First-principles data

PBEsol + harmonic transition-state theory on rescaled r2SCAN geometries and vibrations run on gold [Fm-3m], B_{i} diffusion (remark: the same calculation in r2SCAN missed its lab check on diffusivities) finished: log10 of the diffusion coefficient in m²/s at 100 °C = -16.1, log10 of the diffusion coefficient in m²/s at 400 °C = -11.7, log10 of the diffusion coefficient in m²/s at 800 °C = -9.6, activation energy for diffusion from the Arrhenius slope at 400 °C = 0.74 eV, log10 D_0 (D_0 in m²/s, T = 400 °C) = -6.1
r2SCAN + harmonic transition-state theory run on titanium [P6_3/mmc], N_{i} diffusion, along [001], the slowest diffusion direction (remark: this method missed its lab check on diffusivities) finished: log10 of the diffusion coefficient in m²/s at 100 °C = -39.3, log10 of the diffusion coefficient in m²/s at 400 °C = -24.4, log10 of the diffusion coefficient in m²/s at 800 °C = -17.5, activation energy for diffusion from the Arrhenius slope at 400 °C = 2.48 eV, log10 D_0 (D_0 in m²/s, T = 400 °C) = -5.9
PBEsol + harmonic transition-state theory on rescaled r2SCAN geometries and vibrations run on ZrC [Fm-3m], F migration by the interstitial mechanism, at rest F takes a site of C and pushes that atom out (remark: not checked against measurements; most of the impurity would be trapped at vacancies, so a measured diffusivity would be lower; reaching this path from the most stable site may cost more) finished: log10 of the diffusion coefficient in m²/s at 100 °C = -53.0, log10 of the diffusion coefficient in m²/s at 400 °C = -32.8, log10 of the diffusion coefficient in m²/s at 800 °C = -23.4, activation energy for diffusion from the Arrhenius slope at 400 °C = 3.36 eV, log10 D_0 (D_0 in m²/s, T = 400 °C) = -7.6
RPBE + harmonic transition-state theory on rescaled PBEsol geometries and vibrations run on single O atom inserted into amorphous VN, begun with parallel moments, mean over cells, no tunneling (remark: not checked against measurements; a most stable site has a host atom moved to another place, and a lower one may have been missed; the magnetic state may change with the impurity at a site; the glass itself settled at a site, which makes this unsure; mostly host atoms move at a saddle, so the prefactor is poor; leaves out a cell with no converged saddle; for H in metallic glasses such barriers are mostly above the measured ones; a learned potential made the glass; may be off by several orders of magnitude) finished: log₁₀ D (D in m²/s) at 25 °C = -50.3, log₁₀ D (D in m²/s) at 100 °C = -41.5, log₁₀ D (D in m²/s) at 400 °C = -25.9
r2SCAN + harmonic transition-state theory run on tantalum disilicide [P6_222], S_{i} diffusion, S on the Si site with that Si atom displaced, slowest direction, in the (001) plane (remark: not checked against measurements; one saddle of the network is mostly a move of host atoms, with an assumed prefactor; most of the impurity would be trapped at vacancies, so a measured diffusivity would be lower; reaching this path from the most stable site may cost more) finished: log10 of the diffusion coefficient in m²/s at 100 °C = -18.0, log10 of the diffusion coefficient in m²/s at 400 °C = -13.1, log10 of the diffusion coefficient in m²/s at 800 °C = -10.9, activation energy for diffusion from the Arrhenius slope at 400 °C = 0.80 eV, log10 D_0 (D_0 in m²/s, T = 400 °C) = -7.1
r2SCAN + harmonic transition-state theory run on vanadium disilicide [P6_222], S_{i} diffusion, S kicks out Si and occupies its site during migration, slowest axis ∥ [001] (remark: not checked against measurements; an unconverged hop may be higher; most of the impurity would be trapped at vacancies, so a measured diffusivity would be lower; reaching this path from the most stable site may cost more) finished: log10 of the diffusion coefficient in m²/s at 100 °C = -18.4, log10 of the diffusion coefficient in m²/s at 400 °C = -13.0, log10 of the diffusion coefficient in m²/s at 800 °C = -10.5, activation energy for diffusion from the Arrhenius slope at 400 °C = 0.90 eV, log10 D_0 (D_0 in m²/s, T = 400 °C) = -6.2
PBEsol + harmonic transition-state theory on rescaled r2SCAN geometries and vibrations run on Nb4N3 [I4/mmm], H_{i} diffusion, tunneling neglected, along the fastest diffusion direction, which lies in the (001) plane (remark: not checked against measurements; a lower path may have been missed) finished: log10 of the diffusion coefficient in m²/s at 100 °C = -53.4, log10 of the diffusion coefficient in m²/s at 400 °C = -31.8, log10 of the diffusion coefficient in m²/s at 800 °C = -21.8, activation energy for diffusion from the Arrhenius slope at 400 °C = 3.59 eV, log10 D_0 (D_0 in m²/s, T = 400 °C) = -4.9
r2SCAN + harmonic transition-state theory run on Re [P63/mmc], N migration by the interstitial mechanism, in the fastest direction, along [001] (remark: this method missed its lab check on diffusivities) finished: log10 of the diffusion coefficient in m²/s at 100 °C = -32.0, log10 of the diffusion coefficient in m²/s at 400 °C = -20.0, log10 of the diffusion coefficient in m²/s at 800 °C = -14.4, activation energy for diffusion from the Arrhenius slope at 400 °C = 2.00 eV, log10 D_0 (D_0 in m²/s, T = 400 °C) = -5.0